When neutral Vac_At in Ca2SbAt [R-3m] (28-atom supercell, elemental reference states) is calculated with r2SCAN meta-GGA, the E_form is 3.8 eV.
We ran r2SCAN meta-GGA on a neutral Ti vacancy (3-fold site) in Ti8CN4 [R-3m] (26-atom cell, from the pure elements) and found that its E_form is 2.8 eV.